Calculated properties

Zr-Rh-Bi compound Zr6RhBi (Pm-3, no. 200) by DFT-r2SCAN → elastic stiffness constant C11 192 GPa, elastic stiffness constant C12 71.4 GPa, elastic stiffness constant C44 17.4 GPa
Sr2Ag2Zn3 (C2/m) by DFT-r2SCAN → shear modulus of elasticity 16.5 GPa, elastic modulus (E) 43.2 GPa, Poisson's ratio 0.31, volumetric mass density 5.63 g/cm3, modulus of hydrostatic compression 37.0 GPa, universal anisotropy factor AU 1.1